First-principles data

At the DFT-LDA level, a (111)-oriented MnIr3 surface (Pm-3m, No. 221) (8.7 Å thick layer) (remark: doubtful: it includes the strain energy of another functional's geometry) shows a surface energy of 2.9 J/m2. According to PET-MAD-S 1.6 (machine-learned potential), a (100)-oriented SrIn2I4 surface (C2/m, No. 12) (6.1 Å thick layer) has a surface energy of 0.1 J/m2. According to N12, the (100) surface of BaGa3Al (I4mm) (13.6 Å film) (remark: doubtful: it includes the strain energy of another functional's geometry) has a surface energy of 0.8 J/m2. At the HISS level, a (010)-oriented IrPTe surface (Pca21, No. 29) (18.2 Å thick layer) (remark: doubtful: it includes the strain energy of another functional's geometry) shows a surface energy of 1.0 J/m2. According to EAM (force field), a (001)-oriented Pt6Ni2Al surface (C2/m, No. 12) (7.7 Å thick layer) has a surface energy of 2.8 J/m2. According to HSE06 hybrid DFT, a (100)-oriented Ag2GaBS4 surface (I-4, No. 82) (5.5 Å thick layer) has a surface energy of 0.5 J/m2. According to PET-OMAD-S (machine-learned potential), a (100)-oriented Pt7Ag5 surface (P2/m, No. 10) (5.9 Å thick layer) has a surface energy of 1.8 J/m2. According to HSE06 hybrid DFT, a (11-20)-oriented CoPdNi2 surface (P-6m2, No. 187) (5.1 Å thick layer) (remark: doubtful: it includes the strain energy of another functional's geometry) has a surface energy of 1.2 J/m2. According to r2SCAN meta-GGA, a (100)-oriented VCoNi2Si5 surface (Imm2, No. 44) (7.6 Å thick layer) has a surface energy of 1.8 J/m2. According to AM05, a (001)-oriented D0a MoNi3 surface (13.2 Å thick layer) (remark: doubtful: it includes the strain energy of another functional's geometry) has a surface energy of 3.3 J/m2. At the r2SCAN+rVV10 level, the (100) surface of MoIr2Co (I4/mmm) (3.8 Å film) (remark: doubtful: it includes the strain energy of another functional's geometry) shows a surface energy of 3.5 J/m2. At the vdW-DF3-opt2 level, a (101)-oriented Y5Sc4Rh4 surface (I4/m, No. 87) (11.8 Å thick layer) (remark: doubtful: it includes the strain energy of another functional's geometry) shows a surface energy of 1.3 J/m2.